Crystal  System  Method  Remark  Result
first transition state in the aqueous cleavage of the Si-H bond of SiH-H on an edge of a ten-atom cage cut from silicon and capped with H, as on a (100) face (a cluster model of silicon) by NH2O⁻  3 further explicit waters, etchant at 1 mol/L, associative path; at this point: Si-O forms  B3LYP-D4/C-PCM  -  r(Si–H_leaving) 1.487 angstrom; imaginary frequency magnitude 70 cm-1; Si-O distance (forming bond) 2.452 angstrom; angle between the forming bond and the leaving-group bond 74 degrees
second transition state in the aqueous oxidation of the Si-H bond of Si(SiH3)(OH)2-H (a cluster model of silicon) by H2O2 with NH3  3 further explicit waters, etchant at 1 mol/L, its parts already together, multistep oxidation; at this point: H-O forms, Si-H breaks, O-O breaks and H transfer  B3LYP-D4/C-PCM  -  r(Si–H_leaving) 1.623 angstrom; imaginary frequency magnitude 625 cm-1
intermediate local minimum on the PES of the gas-phase insertion SiHCl3 + GeH2 → GeH3SiCl3  singlet, with both the old and the new bonds, off the path  ωB97X-D3(BJ)  -  r_Si–H (bond cleaved in the reaction) 1.88 angstrom; Si–H Mayer BO (bond cleaved in the reaction) 0.30; Si–Ge separation for the bond created by the reaction 2.44 angstrom; Mayer bond order (MBO) of the Si–Ge bond created during the reaction 0.69; Ge–H separation for the bond created by the reaction 1.63 angstrom; Mayer bond order (MBO) of the Ge–H bond created during the reaction 0.65
reactant complex of the gas-phase insertion SiH(N(CH3)2)3 + SiF2 → CH3N(CH3)Si(N(CH3)2)(SiHF2)N(CH3)CH3  singlet  ωB97X-D3(BJ)  -  r_Si–H (bond cleaved in the reaction) 1.48 angstrom; Si–H Mayer BO (bond cleaved in the reaction) 0.99; silicon–silicon distance for the bond formed by the reaction 3.09 angstrom; Si–Si Mayer bond order (bond formed in the reaction) 0.03; Si–H separation for the bond created by the reaction 3.61 angstrom; Mayer bond order (MBO) of the Si–H bond created during the reaction 0.00
gas-phase oxidative addition of SiH2Cl2 to the rhodium complex Rh(hfac)(CO), yielding RhH(SiHCl2)(hfac)(CO)  hfac: hexafluoroacetylacetonate  ωB97X-D3(BJ)  -  interatomic distance of the former Si–H bond in the product 2.13 angstrom; Mayer bond order of the broken Si-H bond in the product 0.17; product Rh-Si bond length (bond formed by the reaction) 2.24 angstrom; BO_Mayer(Rh–Si) of the new bond in the product 1.02; product Rh-H bond length (bond formed by the reaction) 1.55 angstrom; BO_Mayer(Rh–H) of the new bond in the product 0.80
the transition state of the gas-phase ligand exchange SiH2I2 + TiCl4 → SiHClI2 + TiHCl3  singlet path  ωB97X-D3(BJ)  -  bond-breaking Si···H distance 1.59 angstrom; Mayer bond index of the breaking Si···H bond 0.47; bond-breaking Ti···Cl distance 2.38 angstrom; Mayer bond index of the breaking Ti···Cl bond 0.67; Si-Cl distance (forming bond) 2.30 angstrom; MBO of the forming Si–Cl bond 0.66
gas-phase oxidative addition Cu(hfac) + SiH2Cl2 → CuH(SiHCl2)(hfac)  hfac: hexafluoroacetylacetonate  ωB97X-D3(BJ)  a species has a lower, rearranged form; a species is a high-lying triplet, not what would really form  interatomic distance of the former Si–H bond in the product 4.57 angstrom; Mayer bond order of the broken Si-H bond in the product 0.00; product Cu-Si bond length (bond formed by the reaction) 3.51 angstrom; BO_Mayer(Cu–Si) of the new bond in the product 0.00; product Cu-H bond length (bond formed by the reaction) 1.51 angstrom; BO_Mayer(Cu–H) of the new bond in the product 0.91
the first transition state in the aqueous cleavage of the Si-H bond of Si(SiH3)3-H (a cluster model of silicon) by HF2⁻  no further explicit waters, etchant at 1 mol/L, associative path; at this point: Si-F forms  B3LYP-D4/C-PCM  -  r(Si–H_leaving) 1.502 angstrom; imaginary frequency magnitude 344 cm-1; Si-F distance (forming bond) 1.783 angstrom; angle between the forming bond and the leaving-group bond 90 degrees